| compound | space group | method | formation enthalpy [eV/atom] |
|---|---|---|---|
| Sr₂GaAl₇ | P4̄m2, #115 | r2SCAN | -0.29 |
| VWIrCu | Pmmm, #47 | LDA | -0.08 |